First-principles data

VGa2Al8 [P-1], (001) surface, 13.9 Å film by DFT (PBEsol) => mean distance to the nearest neighbour 2.705 Å, distance between the film's outermost nuclei 12.81 Å, shortest distance between two atoms 2.682 Å
rhombohedral AgF2Rb (11-20) [R-3m, rhombohedral], film thickness 12.3 Å by DFT (PBEsol) => mean distance to the nearest neighbour 2.173 Å, distance between the film's outermost nuclei 10.09 Å, shortest distance between two atoms 2.006 Å
orthorhombic AlFe2LaO6 (100) [Imm2, orthorhombic], film thickness 8.4 Å by r2SCAN meta-GGA => mean distance to the nearest neighbour 1.972 Å, distance between the film's outermost nuclei 7.646 Å, shortest distance between two atoms 1.851 Å
hexagonal Co4Ni3 (0001) [P6_3/m, hexagonal], film thickness 5.9 Å by r2SCAN meta-GGA => mean distance to the nearest neighbour 2.412 Å, distance between the film's outermost nuclei 3.941 Å, shortest distance between two atoms 2.398 Å
orthorhombic NbSbZr (100) [Pnma, orthorhombic], film thickness 11.0 Å by r2SCAN meta-GGA => mean distance to the nearest neighbour 2.808 Å, distance between the film's outermost nuclei 9.604 Å, shortest distance between two atoms 2.687 Å
tetragonal AsIn2P (110) [P4/mmm, tetragonal], film thickness 5.6 Å by r2SCAN meta-GGA => mean distance to the nearest neighbour 2.707 Å, distance between the film's outermost nuclei 3.527 Å, shortest distance between two atoms 2.630 Å
tetragonal As2CsRu2 (101) [I4/mmm, tetragonal], film thickness 7.7 Å by r2SCAN meta-GGA => mean distance to the nearest neighbour 2.646 Å, distance between the film's outermost nuclei 6.500 Å, shortest distance between two atoms 2.355 Å
orthorhombic In2Te (100) [Cmcm, orthorhombic], film thickness 8.7 Å by r2SCAN meta-GGA => mean distance to the nearest neighbour 2.995 Å, distance between the film's outermost nuclei 6.785 Å, shortest distance between two atoms 2.951 Å
AuHf2Pt, slab model of the (001) surface, about 13 Å thick, orientation given in the ordered crystal's axes, with titanium in place of the outermost hafnium by DFT (PBEsol) => mean distance to the nearest neighbour 2.692 Å, height between the outermost atoms 10.87 Å, distance from a replaced site to the nearest atom of the rest of the film 2.561 Å
tetragonal Ga3Rh (100) [P4_2/mnm, tetragonal], film thickness 6.5 Å by r2SCAN meta-GGA => mean distance to the nearest neighbour 2.475 Å, distance between the film's outermost nuclei 4.959 Å, shortest distance between two atoms 2.391 Å
orthorhombic Ir3Ni (110) [Pmmm, orthorhombic], film thickness 8.7 Å by r2SCAN meta-GGA => mean distance to the nearest neighbour 2.593 Å, distance between the film's outermost nuclei 6.472 Å, shortest distance between two atoms 2.570 Å
tetragonal AlZn3 (110) [P4/mmm, tetragonal], film thickness 7.8 Å by r2SCAN meta-GGA => mean distance to the nearest neighbour 2.714 Å, distance between the film's outermost nuclei 6.194 Å, shortest distance between two atoms 2.689 Å